We ran r²SCAN on a Ga atom (bonded to 5 O; 3.56 Å from the defect) at interstitial H (charge -1; as H on metal; nearest metals In at 1.8 Å, In at 2.3 Å, In at 2.7 Å, In at 3.0 Å and Ga at 3.2 Å) in non-crystalline In–Ga–Zn oxide with [In]:[Ga]:[Zn] = 3:1:1 (remark: not checked against measurements; a learned potential made the glass; usually not the lowest form at this charge; without the cell's charged background, about 0.2 eV higher per unit of positive charge; with the core hole its sign may differ) and found that its initial-state chemical shift of the Ga 1s binding energy from its mean in the defect-free film is 0.19 eV and its ΔEB(Ga 1s, initial state) with respect to the same site in the defect-free cell is 0.05 eV.